At the PBE+D3(BJ) level, gamma-H₂CdO₂ shows a calculated smallest direct gap of 1.778 eV.
According to r2SCAN, HfSSe (space group P2/m) (-1.5% biaxial strain in the (100) plane) has a calculated smallest direct gap of 0.740 eV.
At the optB88-vdW level, Si-I shows a calculated smallest direct gap of 2.678 eV. Experiment gives it a smallest direct gap of 3.4 eV (300 K).
According to PBE, SrCaO2 (space group Pnma) has a calculated smallest direct gap of 3.233 eV.
According to RPBE, Bi2O2Se (space group I4/mmm) (+1.6% biaxial strain in the (001) plane) has a calculated smallest direct gap of 1.335 eV.
At the PBE0 level, trigonal ZrGeSi₂O₈ (space group #156) shows a calculated smallest direct gap of 6.587 eV.
At the PBE level, orthorhombic Na₃Ag₂F₅ (space group #71) shows a calculated smallest direct gap of 1.391 eV.
At the r2SCAN level, MgCd2ZnSe4 (space group Amm2) (-3.6% uniaxial strain along [100]) shows a calculated smallest direct gap of 1.471 eV.
According to HSE06@PBE, Na2GeO3 (space group Cmc21) has a calculated smallest direct gap of 5.076 eV.
According to PBE0@PBE, monoclinic SnWO₅ (space group #6) has a calculated smallest direct gap of 3.453 eV.
According to HSE06@PBE, rhombohedral B₆P (space group #166) has a calculated smallest direct gap of 3.479 eV.
According to HSE06@PBE, trigonal Rb₂ZrWCl₆ (space group #164) (in the Cs₂ZrWCl₆ lattice) has a calculated smallest direct gap of 0.964 eV.